Computed values

Crystal	Symmetry	Method	Remark	E_mix (ref. Zr2SSe3 and Zr2STe3, both Cm) [meV per atom]
Zr2STe2Se	Cm	LAK	doubtful: it includes the strain energy of another functional's geometry	-4.148